Calculated properties

Fe4Ir2AlSi (space group No. 115)
functional: r2SCAN
Vzz at the Al nucleus: -0.10 ×10²¹ V/m²
EFG asymmetry (Al): 0.00
Al NQCC (absolute value): 0.355 MHz
highest-frequency Al NQR line: 0.107 MHz
Vzz at the Si nucleus: 0.08 ×10²¹ V/m²
EFG asymmetry (Si): 0.00

K2Li3F5 (space group Amm2)
functional: r²SCAN shifted to the HSE06 gap
index of refraction for a-polarized light (589 nm): 1.39
refractive index for 589 nm light polarised parallel to the b-axis: 1.38
refractive index n in the crystallographic c direction at λ = 589 nm: 1.38